Computed values

When trigonal Hf1 Mo1 S3 Te1 (P3m1, no. 156) (P = 2 GPa) is calculated with LDA (VWN), the N(E) within ~0.2 eV of EF is 0.634 states/eV per atom.
We ran HSE06 on rhombohedral C2 Ge1 Si2 (R-3m, no. 166) and found that its calculated Eg is 0.0 eV.
When monoclinic ordered GeS0.5Te0.5Se (Cm, no. 8) (cell parameters taken from Si2STeSe2) is calculated with rVV10 (remark: without LO-TO splitting), the highest optical phonon frequency at Γ is 372 cm-1.
We ran PBEsol0 on trigonal Cl6 K1 Mg1 P1 (P312, no. 149) (+3.6% equibiaxial strain in (10-10), other strain components zero) and found that its calculated Eg is 4.9 eV.